Formula, Symmetry, Case, Method, Result
LTA-type zeolite SiO2, -, -, r²SCAN, total magnetic moment per atom 0.00 μ_B/atom
CaVSiO5, P2_1/c, -, r²SCAN+U, volume per atom 11.3 Å³ per atom
BaCdSe2, Pnma, -, r²SCAN+rVV10, density 5.71 g/cm³; energy above the lowest-energy combination of other phases 23 meV atom⁻¹; E_coh 3.79 eV/atom
Hf6CN2, P-31m, "neutral V_C center, C-rich conditions", r²SCAN, defect formation energy 2.28 eV
HfTaGe, I4/mmm, -, r²SCAN+rVV10, ⟨γ⟩_Wulff 2.40 J m-2; particle flatness (Wulff model) 1.08; Wulff shape elongation 1; equilibrium crystal shape (ECS) sphericity Ψ 0.94; formation energy of a 5-nanometer particle -0.306 eV/atom
Zr2N2S, P-3m1, -, r²SCAN+rVV10, shear modulus G 87 GPa; elastic modulus 224 GPa
V3CrIr4, P4/mmm, (201) surface, r²SCAN, non-dissociative H2O adsorption energy with the r2SCAN functional -1.03 eV
ordered Mg0.5Cd0.5Se, P-4m2, "temperature: 300, carriers: electrons, doping: 19", r²SCAN's bands with HSE06's correction to the gap (with spin-orbit coupling), theoretical Eg (with SOC) 2.38 eV